Crystal	Theory	Zero-frequency dielectric constant
TON-SiO2 (10 –CF2– linkers)	PBE perturbation theory for the electronic part and Born charges, with r2SCAN-D4 force constants	3.85